Calculated properties

We ran r2SCAN+rVV10//rev-vdW-DF2 on the reaction Ir(acac)* → Ir(CH3C(O)CC(CH3)O)* + H* on Ir(211) (acac: acetylacetonate) (remark: the same calculation in rev-vdW-DF2 missed its lab check) and found that its reaction barrier measured from the adsorbed reactant is 0.81 eV.
We ran r2SCAN+rVV10//rev-vdW-DF2 on the dissociation of Si(CH3)(OC(CH3)(CHC(CH3)(O)))* into SiOC(CH3)(CHC(CH3)(O))* and CH3* on the Mo(110) surface (remark: the same calculation in rev-vdW-DF2 missed its lab check) and found that its reaction barrier measured from the adsorbed reactant is 1.38 eV.
We ran RPBE//rev-vdW-DF2 on the reaction SiHN(C(CH3)(NCH3))(CH3)* → Me-amd* + SiH* on Sc/Si-terminated ScSi(010) (axes c < a < b) (Me-amd: N,N'-dimethylacetamidinate) (remark: the program warned about an electronic state) and found that its reaction barrier measured from the adsorbed reactant is 0.01 eV.
We ran r2SCAN+rVV10//rev-vdW-DF2 on the dissociation of SiCl3N(C(CH3)(NCH3))(CH3)* into Me-amd* and SiCl3* on the Ni-terminated δ-Ni2Si(100) surface (axes b < a < c) (Me-amd: N,N'-dimethylacetamidinate) (remark: the same calculation in rev-vdW-DF2 missed its lab check; a lower, chelated state may have been missed; DFT didn't follow the whole path; further bonds break past the saddle) and found that its reaction barrier measured from the adsorbed reactant is 0.36 eV.
We ran r2SCAN+rVV10//rev-vdW-DF2 on the dissociation of adsorbed CH3NHCH2 into adsorbed CH3NHCH and H on Ni(111) (remark: the same calculation in rev-vdW-DF2 missed its lab check) and found that its reaction barrier measured from the adsorbed reactant is 0.60 eV.
When the reaction Al(iPr-amd)(C2H5)* → Al(C2H5)* + iPr-amd* on Al-terminated θ-CuAl2(001) (iPr-amd: N,N'-diisopropylacetamidinate) is calculated with r2SCAN+rVV10//rev-vdW-DF2 (remark: the same calculation in rev-vdW-DF2 missed its lab check; DFT didn't follow the whole path), the reaction barrier measured from the adsorbed reactant is 1.10 eV.
When the dissociation step CH(a) → C(a) + H(a) on Rh(111) with a pre-existing adlayer of 4.0 C atoms per nm² (1.01 nm² cell) is calculated with RPBE//rev-vdW-DF2, the reaction barrier measured from the adsorbed reactant is 1.38 eV, the reverse activation energy relative to the separately adsorbed products is 0.57 eV and the ETS(covered) − ETS(clean), both relative to the gas phase is 0.53 eV.
When the reaction CH2C(a) → CHC(a) + H(a) on IrSi(011), Si termination, b < a < c axis convention is calculated with optB88-vdW//rev-vdW-DF2 (remark: the same calculation in rev-vdW-DF2 missed its lab check), the reaction barrier measured from the adsorbed reactant is 1.24 eV.